Calculated properties

Crystal & Symmetry & Case & Theory & Remark & Result & experiment \\
\hline
Li$_{2}$TaNbO$_{6}$ & R3 & W substitutional on Ta, sublattice concentration 1/4 & LDA & doubtful & total spin moment m$_{s}$ of the cell 0.329 Bohr magnetons; largest on-site spin moment 0.132 Bohr magnetons & - \\
LaLuAl$_{2}$O$_{6}$ & R3 & - & PBE+D3(BJ) & doubtful: it includes the strain energy of another functional's geometry & formation energy from the elements -3.31 eV/atom & - \\
Ag$_{2}$ZnSnTe$_{4}$ & I-4 & Sb substitutional on Sn, sublattice concentration 1/4 & PBEsol & - & a-axis length 6.355 Å; lattice parameter c 12.42 Å; avg. dopant–NN distance (4 neighbors) 2.877 Å; lattice volume change on a per-atom basis 0.555 % & - \\
Hf$_{3}$C$_{2}$N & - & (001)-oriented film, thickness: approx. 14 Å & PBEsol & - & workfunction 3.28 eV & - \\
InGa$_{3}$P$_{2}$As$_{2}$ & Pmm2 & neutral Ga-site vacancy (next to 2 As and 2 P), in-plane biaxial strain of +1%, (001)-oriented ({001} in the tetragonal setting), supercell size 32 atoms, elemental reference states & PBEsol & - & defect formation energy 3.70 eV & - \\
3C-AlN (110) surface & - & t$_{film}$ = 9.3 Å & PBE+D3 & - & CBM depth below vacuum 2.95 eV & AlN (wurtzite, P63mc): electron affinity 1.9 eV (298 K) \\
Mo3Fe3N & Fd-3m & neutral Fe vacancy (12-fold site), 28-atom cell & PBE & not the ground state; doubtful & near-Fermi-level density of states (DOS, window half-width ≈ 0.4 eV) 1.028 states/eV per atom; spin polarisation of the electronic states near the Fermi level 5.78 %; total spin moment m$_{s}$ of the cell 11.72 Bohr magnetons; largest on-site spin moment 1.734 Bohr magnetons & - \\
Sn$_{2}$GeSi$_{5}$ & Cmm2 & Ga substitutional on Si (site 3 of 3), sublattice concentration 1/20 & r2SCAN & doubtful: it includes the strain energy of another functional's geometry & substitution energy E$_{sub}$ 0.03 eV & - \\